First-principles data

| Formula | Symmetry | System | Method | Remark | Result |
|---|---|---|---|---|---|
| ordered AlP0.75As0.25 | Amm2, No. 38 | mercury substituting for aluminum (next to 1 As and 3 P), 1 in 16 | DFT-PBE | doubtful | net spin moment of the cell 0.220 μB; largest spin moment on one atom 0.034 μB |
| ordered GaTe0.25Se0.75 | P3m1, No. 156 | arsenic substituting for selenium (site 2 of 3), 8.33% As | r2SCAN+D3(BJ) | doubtful: the moment doesn't fit the electron count, so bands are partly filled on this k-mesh | net spin moment of the cell 0.741 μB; largest spin moment on one atom 0.061 μB |
| BaTiO3 | Pm, No. 6 | neutral titanium-on-barium antisite, 30-atom cell | DFT-PBE | doubtful: the moment doesn't fit the electron count, so bands are partly filled on this k-mesh | net spin moment of the cell 1.333 μB; largest spin moment on one atom 0.773 μB |
| Ge7Si | P3m1 | neutral Ge vacancy (site 2 of 7), 32-atom cell | DFT-PBEsol | doubtful | net spin moment of the cell 0.324 μB; largest spin moment on one atom 0.018 μB |
| Hf2SnSe6 | P-3m1, No. 164 | nitrogen substituting for selenium (site 1 of 3), 1 in 24 | DFT (LDA) | doubtful | net spin moment of the cell 0.334 μB; largest spin moment on one atom 0.043 μB |
| GaY3N4 | P3m1, No. 156 | neutral vacancy on the nitrogen sublattice (site 3 of 4), 32-atom cell | DFT-PBE | doubtful | net spin moment of the cell 0.086 μB; largest spin moment on one atom 0.007 μB |
| GeSi2N4 | Pm, No. 6 | carbon substituting for nitrogen (site 4 of 8), 12.5% C | DFT-PBE | - | net spin moment of the cell 1 μB; largest spin moment on one atom 0.792 μB |
| HfNbTi2O8 | Cmm2, No. 35 | neutral vacancy on the oxygen sublattice (site 1 of 4), 24-atom cell | DFT-PBEsol | - | net spin moment of the cell 1.895 μB; largest spin moment on one atom 0.371 μB |
| MoSi2-type FeAl2 | I4/mmm | neutral H interstitial, 27-atom cell | MS2 | - | net spin moment of the cell 1 μB; largest spin moment on one atom 0.378 μB |
| In2SeS | P-6m2 | Sb substituting for Se, 1 in 8 | DFT (LDA) | doubtful | net spin moment of the cell 0.333 μB; largest spin moment on one atom 0.151 μB |
| Ga3AsN2 | Cmc2_1, No. 36 | neutral vacancy on the gallium sublattice (3-fold site), 36-atom cell | DFT (LDA) | - | net spin moment of the cell 1 μB; largest spin moment on one atom 0.137 μB |
| ordered Si2.5Ge0.5N4 | Pm, No. 6 | oxygen substituting for nitrogen (site 3 of 8), 1 in 16 | DFT-PBE | - | net spin moment of the cell 1 μB; largest spin moment on one atom 0.121 μB |
| GaAl2N3 | P3m1 | neutral Al vacancy (site 1 of 4), 48-atom cell | DFT-r2SCAN | - | net spin moment of the cell 3 μB; largest spin moment on one atom 0.553 μB |
| SrAu2O4 | I4_1/a, No. 88 | neutral gold interstitial, 28-atom cell | rSCAN | - | net spin moment of the cell 1 μB; largest spin moment on one atom 0.163 μB |
| ordered inverse spinel Zn2TiO4 | - | gallium substituting for zinc (4-fold site), 1 in 8 | LDA+U | doubtful | net spin moment of the cell 1 μB; largest spin moment on one atom 0.436 μB |
| cubic BaZrO3 | - | nitrogen substituting for oxygen, 16.7% N | DFT-PBEsol | - | net spin moment of the cell 1 μB |